Simulation summary

- TiN (Fm-3m), H trapped at a vacancy of N, H next to 6 Ti: r2SCAN+rVV10 on rescaled r2SCAN geometries (remark: not checked against measurements) binding energy of interstitial H to the vacancy (positive if they attract, without zero-point energy) 2.86 eV, binding energy of interstitial H to the vacancy (positive if they attract, with zero-point energy from r2SCAN) 2.95 eV
- the gas-phase dissociative ionization e⁻ + Hf(OMe)4(NCMe) → Hf(OMe)3(NCMe) + OCH3⁺ (rearranged) + 2 e⁻, NCMe: acetonitrile: ωB97M-V//ωB97X-D3(BJ) (remark: not checked against measurements) thermochemical threshold energy at 0 K 11.48 eV
- gas-phase reaction ZrMe4 + H2O → ZrMe3(OH) + CH4: transition-state theory on r2SCAN-D4//PBE0-D3(BJ) (remark: not checked against measurements; the reactants first form a complex; the barrier from the reactants' complex may be much higher) log10 of the rate per molecule in s⁻¹ under 100 Pa of the co-reactant (200 °C) 5.3, log10 of the rate per molecule in s⁻¹ under 100 Pa of the co-reactant (300 °C) 4.9, log10 of the rate per molecule in s⁻¹ under 100 Pa of the co-reactant (400 °C) 4.7
- gas-phase dissociative electron attachment e⁻ + HfCl3(OPh) → HfCl2(OPh)⁻ + Cl: PBE0-D3(BJ)//ωB97X-D3(BJ) (remark: not checked against measurements) thermochemical threshold energy at 0 K 4.15 eV
- SiOCH, modeled as methylated amorphous SiO2 with 2.8 Si-CH3 and 1.4 OH per nm², reaction C-H* + RuO4 → C-(RuO4·H)*, lateral cell area: 1.45 nm²: ωB97M-V//r2SCAN+rVV10 (remark: r2SCAN+rVV10 missed its lab check on barriers; a lower, reacted state exists; its electronic state is in doubt; one patch of a glass that a learned potential made; the slab may have a lower form) activation barrier (from the adsorbed state) 1.37 eV
- hydroxylated monoclinic ZrO2(-111), with 4.5 bridging OH per nm², reaction O-H* + HfCl4 → O-HfCl3* + HCl, 1.33 nm² cell: rev-vdW-DF2//r2SCAN+rVV10 (remark: not checked against measurements) reaction energy (from the separated reactants to the adsorbed products) -2.05 eV, reaction energy (from the separated reactants to the separated products) -1.54 eV, desorption energy of the gaseous product 0.51 eV
- zinc-blende Si0.5Ge0.5, Br hopping between interstitial positions, an ordered alloy, path: the lowest for long-range travel, charge +1: DD-r2SCAN (remark: a rival form or path lies close; an unconfirmed saddle; not checked against measurements) migration volume (positive if pressure raises the barrier) 3.8 Å³, slope of the migration barrier with tensile biaxial strain in the (001) plane (minimum over orientations) -70 meV/%, slope of the migration barrier with tensile biaxial strain in the (001) plane (maximum over orientations) 61 meV/%, slope of the migration barrier with tensile strain under uniaxial stress along [110] (minimum over orientations) -54 meV/%, slope of the migration barrier with tensile strain under uniaxial stress along [110] (maximum over orientations) 66 meV/%
- Pt2Al3 (P-3m1, trigonal), Al vacancy (V(Al)), Al 1a site: PBEsol + defect scattering theory (remark: not checked against measurements; spin-orbit coupling would change it) residual resistivity in the dilute limit (averaged over directions) 15.3 μΩ cm per at.%
- monoclinic HfO2 (P21/c), N on O's site next to N on O's site, charge -1, spin 1/2, on the O site with 4 Hf at a mean 2.20 Å and the O site with 4 Hf at a mean 2.20 Å, about Ci symmetry, nucleus: O with 4 Hf at 2.14 to 2.26 Å, 2.78 Å from the atom with the most spin, mean of 2 alike: r2SCAN on HSE06 geometries (remark: this charge is never the stable one; in a test radical the isotropic part was over 25% off the all-electron value) isotropic ¹⁷O hyperfine coupling a -5.26 MHz, axial ¹⁷O hyperfine coupling b (A∥ = a + 2b) -3.01 MHz
- I-covered Pt(111) at a coverage of 11.2 I atoms/nm², starting from the clean surface, removal of one surface atom as PtI3(g), lateral cell area of 0.80 nm²: r2SCAN+rVV10 (remark: not checked against measurements; a rebuilt layer, which a real surface needn't reach; an upper bound) removal energy (at the easiest site found, with any ligands taken from the surface) 2.72 eV
- OH- and NH-terminated β-Si3N4(0001) (6.0 OH/nm², 6.0 NH/nm²), reaction O-H* + HfCp(OMe)3 → O-Hf(C5H5)(OMe)2* + MeOH (HfCp(OMe)3 = (cyclopentadienyl)trimethoxohafnium), supercell area 1.50 nm², p_gas = 10 Pa: transition-state theory on ωB97M-V//r2SCAN+rVV10 (remark: not checked against measurements; the slab has a lower form) Arrhenius activation energy of desorption of the gaseous product (250 °C) 0.61 eV, log10 of the rate constant of desorption of the gaseous product in s⁻¹ (250 °C) 11.5
- Ge (Fd-3m), V on Ge's site at the coherent twin boundary on (111), charge +1: PBEsol on rescaled r2SCAN geometries (VASP) (remark: not checked against measurements; the charge may not stay on the guest) segregation energy (on the site nearest the fault plane, negative if bound) 0.013 eV, segregation energy (on the lowest site near the fault, negative if bound) -0.017 eV
- aqueous oxidation of the Si-Si bond of SiH3-SiH3 (a cluster model of silicon) by H2O2 with F⁻, 3 further explicit waters, etchant at 1 mol/L, its parts already together, an alternative to the lowest path found, multistep oxidation: ωB97M-V/SMD//B3LYP-D4 (remark: this method missed its lab check) Gibbs energy barrier at 25 °C (largest rise from the reactants or any minimum reached first) 101.9 kJ/mol
- La3PbC (Pm-3m), r2SCAN structure: LAK product ρλ of resistivity and mean free path (constant mean free path) 24.8 ×10⁻¹⁶ Ω m²
- gaseous C2F2, name: difluoroacetylene: ωB97M-V//ωB97X-D3(BJ) change in the cation's energy on relaxing from the neutral's geometry -0.32 eV
- Mo substituted at the Ru position in non-crystalline Ru50Ta50, mean across local environments, one per site: DFT-r2SCAN (remark: this method missed its lab check; a learned potential made the glass; only 2 sites gave a value; sites were chosen for an easy hop of the host's atom) activation energy of the vacancy hop relative to Ru's own (barrier difference less binding) -0.14 eV
- H-passivated Si(110), reaction GaCl3(g) + H* → GaCl2* + HCl(g) (exchange with a surface group; the two bonds swap partners) at a surface Si atom, 1.25 nm² slab cell: transition-state theory on HSE06-D3(BJ)//r2SCAN+rVV10 (remark: not checked against measurements; a higher saddle may lie on the way; other bonds change too) log10 of the rate constant of crossing the barrier in s⁻¹ (from the adsorbed state, 800 °C) 6.3, log10 of the rate constant of crossing the barrier in s⁻¹ (from the adsorbed state, 1000 °C) 7.4
- gaseous W(N2), name: (dinitrogen)tungsten: PBE0-D3(BJ)//ωB97X-D3(BJ) (remark: a ground state's spin is unsure) electronic energy of the septet relative to the quintet -0.05 eV
- 4H-silicon carbide (P6_3mc, hexagonal), P–N defect pair (P(Si)–N(i)), 4H polytype, charge 0, Cs symmetry, local vibrational mode: the 3rd highest of 3, mostly of atoms other than the defect's N and P, in a phonon gap: DFT-r2SCAN (remark: its lab check passed, but had no case like this) isotope shift of the harmonic wavenumber (¹³C in place of ¹²C at a C 1.82 Å from the defect's P) -8.5 cm-1
- amorphous indium zinc oxide with an atomic In:Zn ratio of 5:1, O atom (bonded to 4 In at 2.09 to 2.21 Å), non-defective cell, melt-quench realization 2: LAK on r2SCAN geometries (remark: such values missed their lab check; a learned potential made the glass) quadrupole coupling C_Q of ¹⁷O 2.20 MHz
- B-Ta2O5 (C2/c), interstitial Si: r2SCAN with HSE06 band edges + a polaron self-interaction correction (remark: a lower state may be missing; an unsure finite-size correction; such peaks were too low in GaN) emission peak if radiative (hole capture at charge +3) 2.78 eV
- perovskite SrTiO3 with 3 Ba for Sr in 4 formula units, lowest arrangement found, (001) film clamped to the lattice of SrRuO3, space group P4mm: DFT-PBEsol (remark: not checked against measurements; for one orientation of the dopants) lowest zone-center optical phonon (20-atom cell, no LO-TO splitting) 92 cm-1, highest zone-center optical phonon (20-atom cell, no LO-TO splitting) 796 cm-1
- Ru(cyclo[C(CHCH3)CHCHCHCHCH])(chd) adsorbed on Ru(10-11), chd: 1,3-cyclohexadiene: optB88-vdW//rev-vdW-DF2 (remark: the same calculation in rev-vdW-DF2 missed its lab check) formation energy (against Ru(s), CH4(g) and H2(g)) 10.02 eV
- amorphous indium gallium zinc oxide with an atomic ratio of In:Ga:Zn = 2:3:1, O atom (neighbours Ga at 1.83 Å (which has 3 O), Ga at 1.88 Å (5 O), In at 2.13 Å (5 O); 3.09 Å from the defect) at an O vacancy (charge +1; the missing O was bonded to 2 Ga and 1 Zn; nearest metals Ga at 1.8 Å, Zn at 2.0 Å, In at 2.5 Å, Ga at 3.0 Å and Zn at 3.2 Å): DFT-r2SCAN (remark: a learned potential made the glass; it may ionize in a larger cell; this form is never the stable one in HSE06) net s spin on the atom (in its PAW sphere) 0.007 electrons, net p spin on the atom (in its PAW sphere) 0.031 electrons